Crystal; System; Theory; Remark; Shortest crystallographic axis length [Å]; Intermediate lattice parameter [Å]; Length of the longest unit-cell vector [Å]; V/Z [Å³]; Maximum displacement from an ideal lattice site [Å]
dysprosium- and fluorine-doped TiO₂ anatase (1 Dy in place of titanium and 1 F in place of oxygen in 16 formula units); lowest arrangement found, stress-free, space group Pm; r2SCAN+rVV10; not checked against measurements; 3.779; 3.802; 9.767; 35.08; 0.62
anatase TiO2 with 1 Y for Ti and 1 Sb for Ti in 16 formula units; lowest arrangement found, stress-free, space group C2; r2SCAN+rVV10; not checked against measurements; 3.809; 3.809; 9.722; 35.26; 0.25